Simulation summary

gas-phase reaction Ge(OiPr)2 → Ge(OiPr) + OiPr by ωB97M-V//PBE0-D3(BJ) (remark: not checked against measurements) -> enthalpy of bond dissociation at 298 K 389.8 kJ mol⁻¹, reaction free energy at 298 K and 1 bar 335 kJ mol⁻¹, reaction free energy at 500 K and 1 bar 295 kJ mol⁻¹, reaction free energy at 700 K and 1 bar 255 kJ mol⁻¹
gas-phase reaction SiH3Et → SiH3 + Et by CCSD(T)//PBE0-D3(BJ) -> enthalpy of bond dissociation at 298 K 350.8 kJ mol⁻¹
gas-phase reaction WHCl5 → WCl5 + H by r2SCAN-D4//PBE0-D3(BJ) (remark: not checked against measurements; spin-orbit coupling is treated only roughly) -> enthalpy of bond dissociation at 298 K 148.3 kJ mol⁻¹
gas-phase reaction SiH3I → SiH2I + H by PBE0-D3(BJ) -> enthalpy of bond dissociation at 298 K 355.2 kJ mol⁻¹, ΔS_rxn at 298 K and 1 bar 126 J/(mol K)
gas-phase reaction ScCp2(SMe) → ScCp2 + SMe by ωB97M(2)//PBE0-D3(BJ) (remark: not checked against measurements) -> enthalpy of bond dissociation at 298 K 358.4 kJ mol⁻¹
the gas-phase reaction SiF3(OH) → SiF2(OH) + F by ωB97M-V//PBE0-D3(BJ) -> enthalpy of bond dissociation at 298 K 683.1 kJ mol⁻¹, reaction free energy at 298 K and 1 bar 638 kJ mol⁻¹, reaction free energy at 500 K and 1 bar 607 kJ mol⁻¹, reaction free energy at 700 K and 1 bar 576 kJ mol⁻¹
gas-phase reaction Zr(NMe2)3(NEt2) → Zr(NMe2)3 + NEt2 by CCSD(T)//PBE0-D3(BJ) (remark: not checked against measurements) -> enthalpy of bond dissociation at 298 K 373.5 kJ mol⁻¹
gas-phase reaction AlH3(NHMe2) → AlH3 + HNMe2 by CCSD(T)//PBE0-D3(BJ) -> enthalpy of bond dissociation at 298 K 136.2 kJ mol⁻¹
the gas-phase reaction TaH4 → TaH3 + H by ωB97M(2)//PBE0-D3(BJ) (remark: not checked against measurements; spin-orbit coupling is treated only roughly) -> enthalpy of bond dissociation at 298 K 301.9 kJ mol⁻¹
the gas-phase reaction YCp2(NH2) → YCp2 + NH2 by r2SCAN-D4//PBE0-D3(BJ) (remark: not checked against measurements) -> enthalpy of bond dissociation at 298 K 404.8 kJ mol⁻¹
gas-phase reaction AlMe(OMe)2 → AlMe(OMe) + OMe by r2SCAN-D4//PBE0-D3(BJ) (remark: not checked against measurements) -> enthalpy of bond dissociation at 298 K 448.1 kJ mol⁻¹
the gas-phase reaction Ge(allyl)2 → Ge(allyl) + allyl by ωB97M(2)//PBE0-D3(BJ) (remark: not checked against measurements) -> enthalpy of bond dissociation at 298 K 210.6 kJ mol⁻¹
gas-phase reaction TiH → Ti + H by ωB97M-V//PBE0-D3(BJ) (remark: not checked against measurements; a ground state's spin is unsure) -> enthalpy of bond dissociation at 298 K 224.9 kJ mol⁻¹, reaction free energy at 298 K and 1 bar 200 kJ mol⁻¹, reaction free energy at 500 K and 1 bar 183 kJ mol⁻¹, reaction free energy at 700 K and 1 bar 164 kJ mol⁻¹
gas-phase reaction MoCl5(PH3) → MoCl5 + PH3 by ωB97M(2)//PBE0-D3(BJ) (remark: this method missed its lab check) -> enthalpy of bond dissociation at 298 K 66.5 kJ mol⁻¹
gas-phase reaction V(SMe)4 → V(SMe)3 + SMe by r2SCAN-D4//PBE0-D3(BJ) (remark: not checked against measurements) -> enthalpy of bond dissociation at 298 K 278.5 kJ mol⁻¹
gas-phase reaction VCl3(NMe2) → VCl3 + NMe2 by ωB97M(2)//PBE0-D3(BJ) (remark: not checked against measurements) -> enthalpy of bond dissociation at 298 K 298.0 kJ mol⁻¹
gas-phase reaction VO(OH)3 → VO(OH)2 + OH by CCSD(T)//PBE0-D3(BJ) (remark: not checked against measurements) -> enthalpy of bond dissociation at 298 K 401.4 kJ mol⁻¹
the gas-phase reaction SnMe3(GeH3) → SnMe3 + GeH3 by ωB97M-V//PBE0-D3(BJ) -> enthalpy of bond dissociation at 298 K 265.8 kJ mol⁻¹, reaction free energy at 298 K and 1 bar 218 kJ mol⁻¹, reaction free energy at 500 K and 1 bar 184 kJ mol⁻¹, reaction free energy at 700 K and 1 bar 151 kJ mol⁻¹
gas-phase reaction Ti(NH2)3(NMe2) → Ti(NH2)2(NMe2) + NH2 by PBE0-D3(BJ) (remark: not checked against measurements) -> enthalpy of bond dissociation at 298 K 349.1 kJ mol⁻¹, ΔS_rxn at 298 K and 1 bar 160 J/(mol K)
the gas-phase reaction Al(dmap)3 → Al(dmap)2 + dmap, dmap: 1-dimethylamino-2-propoxo by ωB97M(2)//PBE0-D3(BJ) (remark: not checked against measurements) -> enthalpy of bond dissociation at 298 K 512.9 kJ mol⁻¹
gas-phase reaction WF5(NiPr2) → WF5 + NiPr2 by r2SCAN-D4//PBE0-D3(BJ) (remark: not checked against measurements) -> enthalpy of bond dissociation at 298 K 304.2 kJ mol⁻¹
gas-phase reaction Ti(NHtBu)4 → Ti(NHtBu)3 + NHtBu by ωB97M-V//PBE0-D3(BJ) (remark: not checked against measurements) -> enthalpy of bond dissociation at 298 K 330.3 kJ mol⁻¹, reaction free energy at 298 K and 1 bar 269 kJ mol⁻¹, reaction free energy at 500 K and 1 bar 224 kJ mol⁻¹, reaction free energy at 700 K and 1 bar 180 kJ mol⁻¹
gas-phase reaction Bi(SMe)3 → Bi(SMe)2 + SMe by r2SCAN-D4//PBE0-D3(BJ) (remark: not checked against measurements) -> enthalpy of bond dissociation at 298 K 204.2 kJ mol⁻¹
gas-phase reaction SiMe3(Me-amd) → SiMe2(Me-amd) + Me, Me-amd: N,N'-dimethylacetamidinato by ωB97M-V//PBE0-D3(BJ) -> enthalpy of bond dissociation at 298 K 354.1 kJ mol⁻¹, reaction free energy at 298 K and 1 bar 307 kJ mol⁻¹, reaction free energy at 500 K and 1 bar 272 kJ mol⁻¹, reaction free energy at 700 K and 1 bar 238 kJ mol⁻¹